Computed values

AlRbSbH (R3m), (11-20) slab, 8.7 Å thick film | MACE-MPA-0 (machine-learned potential) | surface energy per unit area 0.34 J m-2
Ga2Pt7Ba3 (C2/m), (100) slab, 9.2 Å thick film | MACE-MPA-0 (machine-learned potential) | surface energy per unit area 0.90 J m-2
Al2O3 (P2_1/c), (001) slab, 5.0 Å thick film | r2SCAN+D3(BJ)-ATM | surface energy per unit area 1.16 J m-2; vs measured: Al2O3 (phase not stated): mean surface energy 0.905 J/m² (face)
TiCs2Br5I (I4mm), (100) slab, 11.5 Å thick film | LDA (remark: doubtful: it includes the strain energy of another functional's geometry) | surface energy per unit area 0.14 J m-2
Y2NiZn (P4/mmm), (110) surface, 7.2 Å film | SevenNet-0 (machine-learned potential) | surface energy per unit area 0.85 J m-2
AlZnMg3 (C2/m), (110) slab, 12.5 Å thick film | r2SCAN | surface energy per unit area 0.77 J m-2
SnAg3 (P6_3/mmc), (0001) slab, 9.5 Å thick film | PBEsol | surface energy per unit area 0.74 J m-2
CrV (Fd-3m), (111) slab, 6.6 Å thick film | MS-B86bl (remark: doubtful: it includes the strain energy of another functional's geometry) | surface energy per unit area 3.40 J m-2
Al5Co (P-3m1), (10-10) slab, 12.1 Å thick film | PET-OMat-S (machine-learned potential) | surface energy per unit area 0.97 J m-2
La4PdAg3 (P4/mmm), (110) surface, 10.6 Å film | HSE06 (remark: doubtful: it includes the strain energy of another functional's geometry) | surface energy per unit area 0.75 J m-2
BeSrAsH (P3m1), (11-20) slab, 9.9 Å thick film | MS-B86bl (remark: doubtful: it includes the strain energy of another functional's geometry) | surface energy per unit area 0.64 J m-2
Y2Pt6P (R-3m), (0001) surface, 11.3 Å film | N12 (remark: doubtful: it includes the strain energy of another functional's geometry) | surface energy per unit area 1.01 J m-2